First-principles data

| Compound | Space group | System | Theory | Electron effective mass m* [mₑ] |
|---|---|---|---|---|
| chalcopyrite copper gallium ditelluride | I-42d, #122 | +0.5% uniaxial strain along [110] | HSE06 | 0.10 |